Calculated properties

Task: estimate the HSE06-D3(BJ)//r2SCAN+rVV10 result for the etch step (*O)2Si(OH)2 + HF(g) + HF(g) → (*O)2SiF(OH) + HF(g) + H2O(g) (HF replacing OH, with a second HF as the proton's relay) on α-quartz SiO2(0001) with 9.7 Q2 silanols (OH groups) per nm² (lateral cell area of 1.44 nm²) (remark: not checked against measurements).
Answer: combined adsorption energy of the two reactant molecules before reaction (negative = exothermic) -1.11 eV

Q: What does HSE06-D3(BJ)//r2SCAN+rVV10 with a CCSD(T) cluster correction give for the etch step (*N)2(*NH)Si(OH) + HF(g) + H2O(g) → (*N)(*NH)SiF(OH) + *NH + H2O(g) (HF breaking the Si-N back bond (to *N), with H2O as the proton's relay) on β-Si3N4(0001) with 6.0 OH and 6.0 NH per nm² (1.50 nm² cell) (remark: not checked against measurements; the surface is metastable, as it has a lower form)?
A: The combined adsorption energy E_ads of both molecules in the pre-reaction complex (negative if favourable) is -1.05 eV, the energy of reaction for infinitely separated reactants and products is 0.06 eV and the final-state energy relative to the separated reactants (products still adsorbed) is -0.42 eV.